[hybrid DFT (HSE06)] WRh8 in I4/mmm, (110) surface, 11.4 Å film (remark: doubtful: it includes the strain energy of another functional's geometry): surface energy σ = 2.50 J/m2
[SevenNet-0 (machine-learned potential)] Rh₆Nb₇ in R-3m, No. 166, (10-11)-oriented surface, 8.9 Å film: surface energy σ = 2.10 J/m2
[PET-OMat-S (machine-learned potential)] MnFe2Ni in P4mm, (110) surface, 3.4 Å film: surface energy σ = 2.29 J/m2
[SevenNet-0 (machine-learned potential)] LaIrSbO in P4/nmm, (101) surface, 7.6 Å film: surface energy σ = 0.85 J/m2
[PET-OMat-S (machine-learned potential)] AlAg in Pmmn, No. 59, (001)-oriented surface, 4.7 Å film: surface energy σ = 1.04 J/m2
[AM05] Nb₅S₄ in I4/m, No. 87, (101)-oriented surface, 6.2 Å film (remark: doubtful: it includes the strain energy of another functional's geometry): surface energy σ = 1.63 J/m2
[HSE12] AlZnSbTe in R3m, No. 160, (11-20)-oriented surface, 6.5 Å film (remark: doubtful: it includes the strain energy of another functional's geometry): surface energy σ = 0.49 J/m2
[HSEsol] Cu₂SrAsSb in P4/nmm, No. 129, (100)-oriented surface, 4.4 Å film (remark: doubtful: it includes the strain energy of another functional's geometry): surface energy σ = 0.75 J/m2
[r²SCAN+rVV10] orthorhombic perovskite VScO₃, (001)-oriented surface, 10.0 Å film: surface energy σ = 2.00 J/m2
[PET-OMAD-S (machine-learned potential)] Ta₄CS₅ in C2/m, No. 12, (100)-oriented surface, 14.6 Å film: surface energy σ = 0.32 J/m2
[hybrid DFT (HSE06)] Pb₄GeTe₅ in I4, No. 79, (100)-oriented surface, 15.0 Å film: surface energy σ = 0.19 J/m2
[PBEsol+SOC] CrB-type manganese monoboride, (100)-oriented surface, 8.7 Å film (remark: doubtful: it includes the strain energy of another functional's geometry): surface energy σ = 4.02 J/m2
[DFT (PBEsol)] In₂AgBa₂ in C2/m, No. 12, (010)-oriented surface, 7.8 Å film: surface energy σ = 0.64 J/m2
[N12] TiTaMo3 in Fmm2, (010) surface, 9.1 Å film (remark: doubtful: it includes the strain energy of another functional's geometry): surface energy σ = 2.72 J/m2
[DFT (r2SCAN)] GaInYN₃ in P2₁, No. 4, (001)-oriented surface, 10.6 Å film: surface energy σ = 1.53 J/m2
[MACE-MPA-0 (machine-learned potential)] Ni₅Fe in P4/mmm, No. 123, (110)-oriented surface, 6.9 Å film: surface energy σ = 2.81 J/m2